We ran r2SCAN meta-GGA on the (001) surface of SnCdK2S4 (No. 121) (slab thickness = 10.1 Å) and found that its electron affinity is 5.52 eV.
When Al3Ga2P2Sb3 (No. 160) is calculated with HSE06 hybrid DFT, the calculated widest gap near the Fermi level is 1.010 eV and the calculated gap between filled and empty levels is 1.010 eV.
We ran DFT (PBEsol) on the (110) surface of Ba3O (No. 67) (slab thickness = 12.0 Å) and found that its work function is 2.21 eV.
When the neutral V_Bi defect (site 1 of 2) in Bi4InTe7 (No. 164) (cell size N_atoms = 36) is calculated with rVV10 (remark: doubtful: the average over energy may be far from the value at the Fermi level itself, and can even change the other way), the density of states within about 0.4 eV of the Fermi level is 0.308 states/eV per atom.